Within MS1, Pb2Mn (space group I4/mcm) (+4.5% shear, axes [110] and [001]) is found to have a density of states within about 0.2 eV of the Fermi level of 0.550 states/eV per atom and a largest spin moment on one atom of 4.023 μB.
AuPt2Hf (space group I4/mmm) was studied in HISS+SOC, where its density of states within about 0.2 eV of the Fermi level equals 0.238 states/eV per atom and its mean Fermi velocity equals 8.263 10⁵ m/s.